DFT results

hybrid DFT (HSE06) run on In3ZnAsTe4 (P1) finished: calculated maximum gap around the Fermi energy = 1.491 eV, calculated E_LUMO − E_HOMO = 1.491 eV
DFT-PBEsol run on (010) CoUGe surface (Pnma), thickness t = 6.5 Å finished: work function = 3.71 eV
r²SCAN0 run on Zn4Cd2Mg2Te3Se5 (Pm) finished: calculated band gap = 2.39 eV
DFT (r2SCAN) run on C40 MoSi2, ruthenium replacing silicon (Ru_Si), 1/18 substitution finished: length of lattice vector a = 4.642 angstrom, c lattice constant = 6.503 angstrom, average distance from the dopant site to its 10 nearest neighbors = 2.617 angstrom, change in cell volume per atom = 1.366 %
DFT (r2SCAN) run on (010) In3Se4 surface (C2/m), thickness t = 9.9 Å finished: work function = 4.66 eV
r²SCAN+rVV10 run on AlCoIrTi (F-43m), iron replacing iridium (Fe_Ir), 1/8 substitution finished: DOS within ~0.4 eV of EF = 0.297 states/eV per atom, net magnetic moment of the simulation cell (spin only) = 7.001 Bohr magnetons, largest local spin magnetic moment μ_spin = 1.222 Bohr magnetons
DFT (LDA) run on Al4Ti8CN3 (P-3m1) finished: DOS within ~0.4 eV of EF = 0.440 states/eV per atom
DFT-PBEsol run on V5Mo (C2/m), (100) surface, 11.0 Å film finished: specific surface energy = 3.07 J m-2
hybrid DFT (HSE06) run on InAg2 (P-6m2), neutral indium vacancy defect (v_In) (site 3 of 3), Ag-rich case, periodic cell with 48 atoms (remark: doubtful: it includes the strain energy of another functional's geometry) finished: formation energy = 0.37 eV
vdW-DF2 run on (11-20) Ni2PdCo3 surface (P-6m2), thickness t = 5.1 Å finished: calculated band gap = 0.00 eV
DFT (r2SCAN) run on Ti2TaSn (P42/mmc) finished: length of lattice vector a = 5.230 angstrom, c lattice constant = 5.293 angstrom
hybrid DFT (HSE06) run on Ag2CaSrO4 (P-1) finished: average volume per atom = 14.5 A^3/atom
hybrid DFT (HSE06) run on Ti2Cu2TlCsSe6 (Pm) finished: calculated band gap = 0.90 eV
HSE12s run on AlZr2HfC (Cmc21) (remark: doubtful: it includes the strain energy of another functional's geometry) finished: ΔH_mix relative to Zr3AlC (Cmcm) and Hf3AlC (Cmcm) = -0.691 meV per atom
DFT (r2SCAN) run on WSiC2 (R3m), Ge substituting for C (site 3 of 8), 12.5% Ge finished: length of lattice vector a = 3.067 angstrom, c lattice constant = 71.63 angstrom, average distance from the dopant site to its 4 nearest neighbors = 2.689 angstrom, change in cell volume per atom = 5.168 %
HSEsol run on Zn2Ni6C (P4/mmm), phosphorus replacing carbon (P_C), 1/4 substitution finished: DOS within ~0.4 eV of EF = 0.292 states/eV per atom
r²SCAN+D3(BJ)-ATM run on (100) ScSeS surface (P21), thickness t = 11.0 Å (remark: doubtful: it includes the strain energy of another functional's geometry) finished: specific surface energy = 0.75 J m-2
HSE06+D3(BJ) run on VSe2H (R3m), 2D sheet, 1-layer-thick film finished: calculated minimum direct band gap = 2.612 eV
HISS run on (010) Ga2RuCa surface (Pnma), thickness t = 10.2 Å finished: DOS within ~0.2 eV of EF = 0.399 states/eV per atom
B1WC run on Ga7Te10 (R32), lithium replacing gallium (Li_Ga) (site 2 of 3), 1/14 substitution finished: calculated maximum gap around the Fermi energy = 1.858 eV, calculated E_LUMO − E_HOMO = 1.858 eV
DFT (r2SCAN) run on Ni2PtPdSi4 (Pm) finished: mass density = 8.195 g/cm³, ⟨dNN⟩ = 2.329 angstrom, length of lattice vector a = 5.338 angstrom, length of lattice vector b = 3.445 angstrom, c lattice constant = 5.854 angstrom, angle β between the conventional lattice vectors a and c = 90.40 deg
DFT-PBEsol run on CuSbSnS4 (Imma), phosphorus replacing antimony (P_Sb), 1/4 substitution finished: DOS within ~0.4 eV of EF = 0.225 states/eV per atom
hybrid DFT (HSE06) run on Pb3ZnSe4 (Pm-3m) finished: VRH shear modulus G = 28.97 GPa, Hill-averaged Young's modulus = 73.53 GPa, highest Gamma-point phonon wavenumber of the calculated cell = 104.9 cm⁻¹, Poisson's ratio νH in the Hill approximation = 0.269, longitudinal sound speed in the polycrystalline material = 3.459 km/s, transverse elastic wave velocity in the polycrystal = 1.944 km/s
DFT (r2SCAN) run on Al8Mo3 (C2/m), silver replacing aluminum (Ag_Al) (site 4 of 4), 1/24 substitution finished: DOS within ~0.4 eV of EF = 0.287 states/eV per atom
DFT-PBEsol run on (010) Rh3Ir2 surface (P21/m), thickness t = 7.6 Å finished: specific surface energy = 3.11 J m-2
DFT-PBEsol run on (110) NiRh5Ir4 surface (P4/mmm), thickness t = 7.6 Å finished: net magnetic moment μ = 0.00 μB/atom
r²SCAN+SOC run on VNbC (C2/m) finished: DOS within ~0.4 eV of EF = 0.527 states/eV per atom
vdW-DF-C09 run on Au2Ag3Pd5Mg2 (Cm) (remark: doubtful: it includes the strain energy of another functional's geometry) finished: formation energy from the elements = -0.31 eV atom⁻¹
r²SCAN+SOC run on Ca2ZnGa4Al3 (C222), Au substituting for Ga (site 2 of 3), 1 in 12 finished: DOS within ~0.4 eV of EF = 0.208 states/eV per atom
DFT-PBEsol run on InB4Sb5 (Cm), neutral B vacancy (site 2 of 2), 30-atom cell finished: average outward movement of the atoms coordinating the defect site = -0.102 angstrom, maximum atomic displacement in the host lattice = 0.264 angstrom
DFT (r2SCAN) run on SnSiGe2 (P1), neutral germanium vacancy defect (v_Ge) (site 3 of 8), vs. pure elements, 32 atoms/cell (remark: doubtful) finished: formation energy = 2.13 eV
hybrid DFT (HSE06) run on PbZrF6 (Cmme), (110) surface, 9.3 Å film finished: calculated band gap = 6.80 eV